| Compound | Space group | Case | Theory | Remark | γ_surf [J m-2] |
|---|---|---|---|---|---|
| MgZnSSe | P3m1 | (11-20) surface, 4.1 Å film | PBE+U | doubtful: it includes the strain energy of another functional's geometry | 0.35 |
| Ge₂Si₂TaW | C2/m | (100) facet, 12.3 Å film | GGA-PBE | - | 1.70 |